Simulation summary

formula; system; theory; remark; result
α-cristobalite SiO2(101) with 4.9 single silanols per nm²; "N atom (in C8H21N2Sn; bonded to 2 C and Sn; accepting an H bond from O; one of 2 alike) of the adsorbed product of the step O-H* + Sn(tBu)(NMe2)3 → O-Sn(tBu)(NMe2)2* + HNMe2, coverage 0.61 per nm²"; HSE06 ΔSCF on r2SCAN+rVV10 geometries; "its lab check passed, but had no case like this; the product may have lower forms"; N 1s BE (vs. E_vac of the adsorbate-free surface, one-point calibration to experiment) 404.24 eV
(10-10) surface of GaN with one NH2 group bound to each outermost gallium atom and one hydrogen atom to each outermost nitrogen atom; "surface N atom (bonded to 3 Ga, and to Ga of the adsorbate; 1.7 Å below the adsorbate-free surface's top heavy atom) beside the adsorbed product of the step N-H* + GaMe3 → N-GaMe2* + CH4, 1.01 nm⁻² coverage"; PBEsol ΔSCF on r2SCAN+rVV10 geometries; "its lab check passed, but had no case like this; the product may have lower forms"; "N 1s BE (vs. E_vac of the adsorbate-free surface, one-point calibration to experiment) 401.26 eV; EB(N 1s) − EB(substrate N 1s) 0.03 eV"
bare anatase-phase TiO2 (101) substrate; "N atom (bonded to 2 C and Si, and to Ti of the surface; one of 2 alike) of intact adsorbed SiH(NMe2)3, 0.86 nm⁻² coverage"; HSE06 ΔSCF on r2SCAN+rVV10 geometries; "its lab check passed, but had no case like this; at best metastable, as a reacted form is lower"; N 1s BE (vs. E_vac of the adsorbate-free surface, one-point calibration to experiment) 404.71 eV
bare NiSi(010), in the setting Pnma, whose b is the shortest axis; "N atom (in C6H18N3Sn; bonded to 2 C and Sn, and to Si of the surface; N-C 1.49 Å, N-Sn 2.30 Å, N-surface Si 1.89 Å) of reacted Sn(NMe2)4 (split into C6H18N3Sn (on Ni and Si) and C2H6N (on Si)), coverage 0.44 per nm²"; r2SCAN ΔSCF on r2SCAN+rVV10 geometries; "its lab check passed, but had no case like this; the thin slab distorts; the surface is metastable, as it has a lower form; other products may be lower"; N 1s binding energy (referenced to the Fermi level, calibrated to one measured line) 399.46 eV
bare In0.5Ga0.5As(110); N atom (bonded to 2 H and N, and to Ga of the surface) of intact adsorbed N2H4, coverage 0.69 per nm²; PBEsol ΔSCF on r2SCAN+rVV10 geometries; "its lab check passed, but had no case like this; the alloy is an ordered stand-in"; N 1s BE (vs. E_vac of the adsorbate-free surface, one-point calibration to experiment) 405.66 eV
β-Si3N4(0001) with 6.0 OH and 6.0 NH per nm²; "N atom (in C10H31N5Ta, which has no bond to the surface; bonded to 2 C and Ta; one of 4 alike) of reacted Ta(NMe2)5 (turned into C10H31N5Ta (with H from the slab, with no bond to the surface)), coverage 0.67 per nm²"; r2SCAN ΔSCF on r2SCAN+rVV10 geometries; "its lab check passed, but had no case like this; the surface is metastable, as it has a lower form; other products may be lower"; "N 1s BE (vs. E_vac of the adsorbate-free surface, one-point calibration to experiment) 404.49 eV; EB(N 1s) − EB(substrate N 1s) 1.67 eV; initial-state contribution to the N 1s core-level shift relative to the substrate peak 1.43 eV; screening component of the substrate-referenced nitrogen 1s binding-energy shift 0.24 eV"
clean diamond(100)-(2×1) surface with symmetric dimers; N atom (bonded to 2 C) of intact adsorbed pyridine, 0.99 nm⁻² coverage; r2SCAN ΔSCF on r2SCAN+rVV10 geometries; less sure, as electrons probably drifted into a level that the hole pulls down; N 1s BE (vs. E_vac of the adsorbate-free surface, one-point calibration to experiment) 403.77 eV
HfO2/SiO2 on Si(001); "added N atom (bonded to 2 H at 1.00 to 1.01 Å and 1 Si at 1.71 Å; 0.3 Å into the amorphous SiO2 from the Si/SiO2 interface at the channel's upper face) at a Si dangling bond (backed by two Si and one O) with added NH2 (charge 0; 0.2 Å into the amorphous SiO2 from the Si/SiO2 interface at the channel's upper face) in a stack"; HSE06 ΔSCF; "atoms' shifts narrowly missed their lab check; one small model of the interface"; Si-VBM-referenced N 1s binding energy Eb with single-line calibration to experiment 397.45 eV